Gd3YO6 (Ia-3) / r2SCAN+rVV10 / modulus of elasticity in shear: 60 GPa / tensile modulus: 158 GPa
ν-dysprosium borate, magnesium interstitial defect / r2SCAN, against HSE06's band edges (remark: 4f levels left out) / position of the defect's donor level below E_CBM: 2.83 eV / ionization energy of the deepest defect level, measured from the nearer band edge: 2.83 eV
CaF2-type cobalt disilicide(110) surface, ISPIN = 1 / DFT-r2SCAN / work function: 5.00 eV [expt.: CoSi2 (Fm-3m): work function = 4.4 eV (approximate mid-value of reported values)]
rhombohedral BiAlO3 (R3c), silver interstitial defect / r2SCAN, against HSE06's band edges / position of the defect's donor level below E_CBM: 0.54 eV / defect acceptor level above the valence band edge: 3.60 eV / ionization energy of the deepest defect level, measured from the nearer band edge: 1.75 eV
sodium yttrium sulfate (NaY(SO4)2) (C2/m) / G0W0@r2SCAN / calculated QP gap at the G0W0 level: 9.03 eV
TlLaTiO4 (P4/nmm) / DFT-HSE06 / calculated minimum direct band gap: 3.58 eV
Sc3AsTe3 (P21/m) / DFT-r2SCAN / E_f: -1.43 eV/atom
Ga(NH3)3F3 (P21/c) / r2SCAN+rVV10 / density ρ: 2.41 g/cm^3 / energy relative to competing phases: -27 meV per atom / atomisation energy per atom: 3.68 eV/atom
Cu4Al7SiO16 (P2/m) / r2SCAN+U / cell volume per atom: 9.4 Å³ per atom
tantalum monosulfide (TaS) (P-6m2), (21-31) face / r2SCAN+rVV10 / surface energy per unit area: 1.04 J m-2
half-Heusler MgPdSb(331) surface / r2SCAN+rVV10 / surface energy per unit area: 1.14 J m-2
BaCaZn (Cmcm) / r2SCAN+rVV10 / E_f: -0.14 eV/atom
CdSn2As2 (R-3m) / r2SCAN+rVV10 / modulus of elasticity in shear: 27 GPa / tensile modulus: 70 GPa
Fe8Co2Ga(201) surface (C2/m) / DFT-r2SCAN / surface energy per unit area: 2.37 J m-2
MgIn2S4 (P4122), (001) surface / DFT-r2SCAN / surface energy per unit area: 0.56 J m-2
Tl3SbS3 (R3m) / DFT-HSE06 / calculated minimum direct band gap: 2.11 eV / calculated Eg^SOC: 1.79 eV [expt.: band gap = 1.48 eV (direct)]
palladium selenite (PdSeO3) (P21/m) / r2SCAN+rVV10 / density ρ: 5.16 g/cm^3 / energy relative to competing phases: 5 meV per atom / atomisation energy per atom: 3.84 eV/atom
Sm3Ir4Si4 (Immm), (001) surface / the study of adsorption in the RPA (on RPBE's orbitals and structures) / E_top − E_other for CO (RPA, most favorable other site): 0.19 eV
VFe6Ge (P4/mmm) / DFT-r2SCAN / cell volume per atom: 11.8 Å³ per atom
Sr2CuO2Br (R-3m) / r2SCAN+rVV10 / density ρ: 4.43 g/cm^3 / energy relative to competing phases: 22 meV per atom / atomisation energy per atom: 4.83 eV/atom
YZr2Ga (Cmcm), (010) surface / r2SCAN+rVV10 / surface energy per unit area: 1.02 J m-2
Zr6O2N (P-31m) / DFT-r2SCAN / bulk modulus: 172 GPa
tetradymite-type Bi2Te2Se, hydrogen interstitial defect / a hydrogen-like model (on r2SCAN+rVV10's band mass) (remark: a hydrogen-like estimate) / ionization energy of the deepest defect level, measured from the nearer band edge: 0.00 eV / position of the defect's donor level below E_CBM: 0.00 eV
ordered Zr0.5Ti0.5Se2(001) surface (P2/m) / optB86b-vdW / work function: 5.56 eV
Pb2Ti3O8 (C2/m), temperature: 300, carriers: electrons, doping: 19 / DFT-r2SCAN / n-type power factor anisotropy at 300 K (AMSET, best-axis peak over worst-axis value at the same doping): 4.4 / peak dimensionless figure of merit for electron carriers at 300 K with an assumed phonon thermal conductivity κph: 0.13 / electron deformation potential: 0.9 eV / electronic dielectric constant supplied to AMSET: 5.7
Sr6In2N (Fm-3m) / DFT-r2SCAN / E_f: -0.53 eV/atom
Y7Mn8ScTe8O48 (P-1) / r2SCAN+U / density ρ: 5.42 g/cm^3 / energy relative to competing phases: 7 meV per atom
Ba4HfO6 (R-3c) / DFT-r2SCAN / Raman efficiency of the most intense line above 50 cm⁻¹: 33.1 10⁻⁹ per cm and steradian / Raman efficiency summed over all non-longitudinal modes above 50 cm⁻¹: 120.2 10⁻⁹ per cm and steradian / area of the dominant Raman line normalised to that of the whole spectrum: 28 % / maximum zone-center phonon frequency without the nonanalytic correction: 583 cm⁻¹
Nb4NiSi(001) surface (P4/mcc), ISPIN = 1 / DFT-r2SCAN / surface energy per unit area: 2.68 J m-2
monoclinic cobalt diantimonide (P21/c) / DFT-r2SCAN / bulk modulus: 107 GPa
BeZnSi2As4 (I-4), (100) surface / DFT-r2SCAN / surface energy per unit area: 0.90 J m-2
BaPt2Ga3 (Cmcm), neutral vacant gallium site, gallium chemical potential at its upper limit / DFT-r2SCAN / formation energy: 1.14 eV